DFT results

InGaZnO4 quenched into the amorphous state at 270 K ps⁻¹, Zn atom (bonded to 4 O at 1.95 to 2.02 Å), pristine, quenched model 7 by r²SCAN (remark: such values missed their lab check; a learned potential made the glass) → ⁶⁷Zn quadrupole coupling C_Q (eQV_zz/h) 10.0 MHz, asymmetry parameter η of the electric field gradient tensor 0.47